Calculated properties

At the r²SCAN on HSE06 geometries level, Hf on Zr's site next to N on O's site in monoclinic ZrO2 (space group P21/c) (charge 0, spin 1/2, on the O site with 3 Zr at a mean 2.09 Å, about C1 symmetry, nucleus: Zr with 6 O at 2.04 to 2.27 Å and 1 N at 2.20 Å, 2.2 Å from the atom with the most spin) (remark: this charge is never the stable one; the isotropic part lacks core polarization; in a test radical the isotropic part was over 25% off the all-electron value) shows an axial ⁹¹Zr hyperfine coupling b (A∥ = a + 2b) of 0.58 MHz.